bare Si(001)-2×1, band of the Ge-O stretch of OH bonded to Ge (one mode per cell) at the reacting site after the step H2O(g) → OH* + H* (at neighbouring atoms of two dimers in one row (bare Ge and bare Ge)), 2.4 nm² cell | r²SCAN+rVV10 (remark: the product may have lower forms) | harmonic frequency 646 1/cm | harmonic frequency with H replaced by D 629 1/cm
alpha-gallium(III) nitride, Ca–Si defect pair (Ca_Ga–Si_Ga), charge 0, C1 symmetry, local vibrational mode: the 2nd highest of 9, mainly a stretch of N-Si | PBEsol at r²SCAN's lattice | harmonic vibrational frequency 771 1/cm